DFT results

r2SCAN+rVV10 run on rhombohedral SSe₃Te₃Y₈ (No. 166) finished: lightness in the CIE L*a*b* color space = 74, a* coordinate in CIELAB color space = 1, color parameter b* = 10, CIELAB chroma = 10
r2SCAN+U shifted to the HSE06 gap run on orthorhombic BaNiO₅Tm₂ (No. 71) finished: refractive index along the a axis at 589 nm = 2.05, refractive index at 589 nm for light polarized along b = 2.03, RI at 589 nm (along c) = 2.07
r2SCAN meta-GGA run on orthorhombic B₃ScTa (No. 63) finished: DOS(E_F) = 0.27 per eV per atom
r2SCAN + SOC run on monoclinic Hf₃S₈Sn₂ (No. 12) finished: spin splitting ΔE_VB = 0.00 meV, valence-band spin-splitting coefficient α = 0.00 eV Å, spin-orbit-induced spin splitting in the conduction band = 0.00 meV, SOC-induced spin-splitting parameter α (conduction band) = 0.00 eV Å
r2SCAN meta-GGA run on hexagonal AlCTaZr (No. 186) finished: heat of formation = -0.68 eV per atom
r2SCAN meta-GGA run on trigonal CrO₈Se₂Tl (No. 147) finished: maximum sphere-projected spin moment = 2.40 μ_B
r2SCAN meta-GGA run on monoclinic HfIr₂Sb₂Zr (No. 6), 193Ir Mössbauer spectroscopy finished: average Mössbauer isomer shift (IS) referenced to iridium metal = 0.36 mm/s
r2SCAN meta-GGA run on Fe3NiIr4 (I4/mmm) finished: electric field gradient (EFG) V_zz at nickel nuclei = 0.89 ×10²¹ V/m², quadrupole asymmetry parameter for nickel = 0.60, absolute value of the nuclear quadrupole coupling constant of nickel = 3.50 MHz, highest ν_NQR(Ni) = 1.85 MHz
r2SCAN meta-GGA run on orthorhombic Sc₂Te (No. 62) finished: net magnetization = 0.00 μB/atom
r2SCAN meta-GGA run on orthorhombic Ti₃Zr (No. 63) finished: optical reflectivity R at 450 nm = 58 %, optical reflectivity R at 550 nm = 62 %, optical reflectivity R at 633 nm = 61 %, optical reflectivity R at 650 nm = 61 %
r2SCAN+rVV10 run on trigonal PdSeTe (No. 156) finished: shear elastic modulus = 24.8 GPa, tensile modulus = 66.2 GPa, Poisson's ratio = 0.34, mass per unit volume = 7.88 g/cm3, incompressibility K = 64.5 GPa, universal anisotropy factor A_U = 1.2
r2SCAN+rVV10 run on monoclinic C₇H₃AgN₂O₂S (No. 14) finished: heat of formation = -0.11 eV per atom